First-principles data

Formula & Space group & Case & Theory & Remark & Density of electronic states g(E) within roughly 0.2 eV on either side of the Fermi level [states/eV per atom] \\
\hline
CaNi$_4$Si$_2$ & I4/mcm & (101) surface plane, 10.1 Å slab & r2SCAN meta-GGA & doubtful: the cells may differ in a second way, such as a distortion that only some of them made, so their differences needn't come from the stated change & 0.541 \\
Ba$_4$MgIn & P4/mmm & (110) surface plane, 9.0 Å slab & DFT (PBEsol) & doubtful & 1.207 \\